First-principles data

We ran DFT (r2SCAN) on Zr solute at the Σ9(221)[1-10] STGB in bcc Mo (1 solute atom per 0.89 nm²) (remark: not checked against measurements) and found that its segregation energy to the free surface, referenced to a substitutional solute in bulk Mo, most favourable site on either fracture surface (negative favours segregation) is -1.26 eV.